Simulation summary

compound; system; functional; remark; defect-induced Al 2p core-level binding energy shift (initial-state approximation, single atom at 3.2 Å from the defect centre, higher-valued of 2 groups there) [eV]; initial-state O 1s XPS shift produced by the defect at a single atomic site 3.3 Å from its center [eV]; mean initial-state O 1s core-electron binding energy shift (ΔCEBE) induced by the defect on 2 atoms lying 3.4 Å from its centre [eV]
amorphous Al2O3 on an amorphous In3GaZn2O8 substrate; "O vacancy with added H (charge +3; 0.9 Å into the amorphous In3GaZn2O8 from the interface; nearest its centre are H at 0.0 Å, O at 1.0 Å and O at 1.6 Å) in a stack"; PBEsol on HSE06 geometries; "atoms' shifts narrowly missed their lab check; one small model of the interface; includes a wider rearrangement of the stack; atoms move off their sites; the passivant doesn't stay bonded at the defect"; 0.51; 2.01; 0.72